Computed values

crystal  space group  functional  remark  compression modulus [GPa]
Tl2MgSiTe3Se  Cm, monoclinic  hybrid DFT (HSE06)  -  18
Sn2IrLa6  P-62m, hexagonal  DFT (PBEsol)  -  54
Pt3SeS5  Cm  PET-OMat-S+D3(BJ) (machine-learned potential)  doubtful: it relaxed to a cell whose proportions differ from the given one's by over 8%  64
TiScSr2O6  Fm-3m, cubic  hybrid DFT (HSE06)  -  160
CdGa2GeN4  I-42m  DFT (r2SCAN)  -  180
AgNiMg2  P4/mmm, tetragonal  PET-OMat-S (machine-learned potential)  -  74
MoW6Ta5  Immm, orthorhombic  EAM (force field)  -  250
Mo2WTi2Ta  P4/mmm, tetragonal  DFT (PBEsol)  -  209
InCrO3  R-3  SevenNet-0 (machine-learned potential)  -  180
Ru3WNi2Cu2Al8  Fmmm  DFT (PBEsol)  -  176
InZr4Hf  P2/m, monoclinic  DFT (r2SCAN)  -  99
MgGa2S2Te2  P1  DFT (r2SCAN)  -  36
RbCsBr2F2  Cmcm, orthorhombic  hybrid DFT (HSE06)  -  18
Y2RhSn  P21/m  PET-MAD-S 1.6 (machine-learned potential)  -  72
PdPt4Fe5  P2/m, monoclinic  PET-OMat-S (machine-learned potential)  -  214
ScYN2  I4_1/amd, tetragonal  DFT (PBEsol)  -  188
Ga2SSeTe  Cc, monoclinic  DFT (PBEsol)  -  29
Ag2W2ZrHf  Imma, orthorhombic  DFT (PBEsol)  -  173
HgAg2SeI2  Cmc2_1, orthorhombic  DFT (r2SCAN)  -  23
SnSr2I6  C2/m, monoclinic  SevenNet-l3i5+D3(BJ) (machine-learned potential)  -  12
Sr2RbCsSb2  P4mm, tetragonal  PET-OMAD-S (machine-learned potential)  -  16
Ir4Ta2ScYSbP3  Pm, monoclinic  PET-OMAD-S (machine-learned potential)  -  155
Ni2CoFe  P-3m1, trigonal  SevenNet-0 (machine-learned potential)  -  189
SnAl2GaRhSc3Ge  Pm, monoclinic  DFT (r2SCAN)  -  102
SnPt2STe4Se  Cm  DFT (PBEsol)  -  48
ZnSr2AsSb  Cmc2_1, orthorhombic  DFT (PBEsol)  -  38
Zn4La3Mg  R-3m, rhombohedral  PET-OMat-S (machine-learned potential)  -  45
PtAgCu2  P4/mmm  DFT (PBEsol)  -  174
ScNi2P2  I4/mmm  PET-OMat-S (machine-learned potential)  -  157
Cd4HgS5  Imm2  WC  -  62
Al2Cu4Rh4Nb5Ti  Fmm2, orthorhombic  PET-OMAD-S (machine-learned potential)  -  172
Ni3Ru4Mo  Pmm2, orthorhombic  hybrid DFT (HSE06)  -  287